With r2SCAN+SOC, we obtain for ordered Ta$_{2}$W$_{0.5}$Mo$_{0.5}$ (space group Amm2) a volume per atom of 17 Å³ per atom.